First-principles data

r²SCAN gives As1 P1 Ru2 Sr1 in I4mm, No. 107 a mean Bader basin volume (Sr) of 18.7 Å³, a mean Bader basin volume (Ru) of 17.9 Å³, a mean Bader basin volume (As) of 21.8 Å³ and a mean Bader basin volume (P) of 19.3 Å³. HSE gives Ac1 Cr2 O8 Y1 in F222, No. 22 a computed band gap of 2.1 eV. r²SCAN predicts that Mg2RhAg in P4/mmm has an absorption of a small sphere in water (400 to 700 nm) of 25 μm²/μm³ and an absorption of a small sphere in water (700 to 1350 nm) of 4.1 μm²/μm³. r²SCAN predicts that Sn1 Zn2 Zr1 in P4/mmm, No. 123 has a mean Bader basin volume (Zr) of 15.6 Å³, a mean Bader basin volume (Zn) of 16.7 Å³ and a mean Bader basin volume (Sn) of 23.4 Å³. r²SCAN predicts that La5 Mg1 O16 Re3 in P-1, No. 2 has a field gradient Vzz (Mg) of 0.80 ×10²¹ V/m², a field gradient's asymmetry (Mg) of 0.46, a quadrupole coupling size (Mg) of 3.86 MHz and a highest NQR line (Mg) of 1.12 MHz. r2SCAN+U gives Ag3 Co1 F6 in Immm, No. 71 an electrons per atom (filled shells, Ag 4d) of 9.9, a band centre from the valence band top (filled shells, Ag 4d) of -1.50 eV, an electrons per atom (filled shells, Co 3d) of 7.0, a band centre from the valence band top (filled shells, Co 3d) of -2.71 eV, an electrons per atom (filled shells, F 2p) of 5.7 and a band centre from the valence band top (filled shells, F 2p) of -4.29 eV. HSE gives Ba2 Mo1 O6 Ta1 in Fm-3m, No. 225 a computed least direct gap of 2.07 eV. r²SCAN gives Al1 Au1 La4 in P2_1/m, No. 11 a reflectance (450 nm) of 60 %, a reflectance (550 nm) of 65 %, a reflectance (633 nm) of 65 % and a reflectance (650 nm) of 65 %.